Simulation summary

SnGeSi6 (space group #1) by GFN1-xTB (tight binding) => computed E_gap 0.17 eV
V5Mn6Si (space group #65) by MACE-MPA-0 (machine-learned potential) => lowest ω_opt(Γ) (< 0 if imaginary) 153.5 cm^-1
CaInNO (space group #29) by HSE06 => volume per atom 16.7 Å3/atom
Co2AgSb4 (space group #166) by LDA => volume per atom 19.2 Å3/atom
Ga2AsSb (space group #160) by r²SCAN => density of states within about 0.2 eV of the Fermi energy 0.022 states/eV per atom
CdTiTeO6 (space group #163) by r²SCAN => formation energy from the elements -1.97 eV per atom
SbInF6 (space group #148), -2.25% biaxial strain in (0001), no Poisson relaxation by r²SCAN => effective mass of electrons 0.62 m_e
AgInP2SeS5 (space group #1) by PET-MAD-S 1.6+D3(BJ) (machine-learned potential) => volume per atom 22.0 Å3/atom
Mo2Co2Al (space group #71) by EAM (force field) (remark: without LO-TO splitting) => maximum zone-center phonon frequency (no LO-TO splitting) 418 cm^-1
Ca3As2 (space group P63/mmc) by GW (G₀W₀@r²SCAN) => strong-absorption edge at α = 10 × 10⁴ cm⁻¹ 3.286 eV, reflectivity at 589 nm 18.93 %, index of refraction n for 589 nm light 2.541, k (589 nm) 0.000, index of refraction n for 193 nm light 1.702, k (193 nm) 1.862
Ta4TiAl3 (space group #69) by r²SCAN => volume per atom 16.9 Å3/atom
ScGaAl2N4 (space group #1) by rMS-RPBEl (remark: doubtful: it includes the strain energy of another functional's geometry) => E_rel (reference: Pm ordering, 46% unlike pairs) -1.691 meV atom⁻¹